Calculated properties

| Crystal | Space group | Method | Volume [Å³/atom] |
|---|---|---|---|
| Fr$_2$CuAgTiS$_4$ | #21 | rVV10 | 27.5 |